With DFT-r2SCAN, we obtain for an O vacancy with 2 N in place of 2 O beside it near the interface of amorphous SiO2 on β-Ga2O3(-201) (1.0 Å into the β-Ga2O3 from interface 1) (remark: one site in one model; the defect moves or rebonds away from this site; includes a wider rearrangement of the stack; the same calculation in HSE06 missed its lab check) an ε(+1/0) − E<sub>VBM</sub>(β-Ga<sub>2</sub>O<sub>3</sub>) of 1.52 eV.

With DFT-r2SCAN, we obtain for a complex of one oxygen vacancy and 2 hydrogen atoms near the interface of amorphous Al<sub>2</sub>O<sub>3</sub> with the β-Ga<sub>2</sub>O<sub>3</sub>(-201) substrate (3.3 Å into the β-Ga2O3 from interface 1) (remark: one site in one model; the passivant doesn't stay bonded at the defect; includes a wider rearrangement of the stack; its depth differs with its charge; the same calculation in HSE06 missed its lab check) an ε(+4/+2) − E<sub>VBM</sub>(β-Ga<sub>2</sub>O<sub>3</sub>) of 0.87 eV.